Computed values

- TlLa15In15IrO48 (P1): r²SCANh atomic volume 13.8 Å³ per atom